Calculated properties

According to PBE, the (100) surface of Pd4ZnAl in Pmn21 (6.1 Å film) has a density of states within about 0.2 eV of the Fermi level of 0.434 states/eV per atom.